## bare Co(0001), MoCl5 adsorbed on a full inhibitor layer of 3-hexyne (bound by hexyne → C6H9* + ½ H2; 3.4 per nm²), 1.47 nm² cell
r²SCAN+rVV10 results
remark: the adsorbed precursor is ionized, so this holds only at about one per cell
shortest chlorine–hydrogen distance, from the molecule to an inhibitor: 2.62 angstrom
h(Mo) of the precursor above the uppermost heavy atom of the unperturbed layer: 2.1 angstrom
Q<sub>Bader</sub>(adsorbate): -0.80 e